DFT results

ordered AlP₀.₅As₀.₅ [R3m] was studied in TM, where its volume equals 21.4 Å³/atom.

Within rev-vdW-DF2, Hg₃STe₂ [Imm2] is found to have a volume of 33.3 Å³/atom.

V₃PdAu [Fmm2] was studied in PBEsol (remark: doubtful: it relaxed to a cell whose proportions differ from the given one's by over 8%), where its volume equals 14.0 Å³/atom.

Within SCAN, MgAu₂Al [Fm3̄m] is found to have a volume of 16.0 Å³/atom.

Cs₂FeGeTe₄ [I4̄2m] was studied in r2SCAN+rVV10, where its volume equals 36.6 Å³/atom.

Cd3Sn2Se4Te [R3m] was studied in PET-OMAD-S (machine-learned potential), where its volume equals 24.8 Å³/atom.

ordered LaAu₂Zn₀.₅Cd₁.₅ [C222] was studied in r2SCAN+D3(BJ)-ATM, where its volume equals 22.5 Å³/atom.

Within r2SCAN+D4, ZnGa₂Se₂S₂ [C2] is found to have a volume of 22.0 Å³/atom.